Calculations on P21/c HfO2 (epitaxially strained to the (001) plane of the polar phase at -1% biaxial strain, in its own lowest-energy orientation) with r2SCAN+rVV10 (remark: not checked against measurements) yield a relative energy with respect to the ferroelectric Pca2_1 film of -36.7 meV per formula unit.